NiRhTa in P6₃/mmc by PET-OMat-S (machine-learned potential) (remark: without LO-TO splitting) → top zone-centre optical mode 253 cm-1
BeCN2 in I-4m2, +1% uniaxial strain along [001] by r²SCAN (remark: without LO-TO splitting) → top zone-centre optical mode 2172 cm-1